First-principles data

Task: estimate the r²SCAN+rVV10 result for wurtzite AlN with Sc on 27.1% of the cation sites (stress-free, one quasi-random Al35Sc13N48 cell, uniform polarization reversal through the layered hexagonal structure).
Answer: P_s along c (ΔP/2) 116.1 μC/cm2, mean anion shift relative to the cation sublattice 1.091 angstrom and path-averaged effective charge of an anion -3.00 e

Q: What does r²SCAN+rVV10 give for wurtzite AlN with 25% B on the cation sublattice, the B atoms occupying only every other basal plane (stress-free conditions, Al₃₆B₁₂N₄₈ computational cell, concerted polarization reversal of the whole cell via the layered hexagonal geometry)?
A: The P_s along c (ΔP/2) is 150.5 μC/cm2, the mean anion shift relative to the cation sublattice is 1.176 angstrom and the path-averaged effective charge of an anion is -2.98 e.